free-standing (110) slab of polar orthorhombic (Pca21) Hf₀.₅Zr₀.₅O₂ with 4 cation layers, P ∥ c, alternating Hf/Zr planes, unpassivated | r²SCAN+rVV10 (remark: not checked against measurements; the k-mesh can miss a band edge) | electron affinity E_vac − E_C (bulk E_C, avg. of both faces): 1.58 eV
isolated slab with 8 metal-atom layers built from bulk P21/c ZrO₂ in the (110) orientation, bare 2×1 slab | one-shot HSE06 on r²SCAN+rVV10 orbitals and geometries (remark: not checked against measurements; the k-mesh can miss a band edge) | electron affinity E_vac − E_C (bulk E_C, avg. of both faces): 1.50 eV
free-standing (101) slab of polar orthorhombic (Pca21) HfO₂ with 12 cation layers, polar axis along c, 1×2 supercell, 1 O²⁻ transferred from the negative to the positive surface per 73 Å² | r²SCAN+rVV10 (remark: not checked against measurements; the k-mesh can miss a band edge) | electron affinity from the bulk CBM at the positive polar surface: 2.34 eV | E_vac − E_CBM(bulk) at the negative polar face: 1.51 eV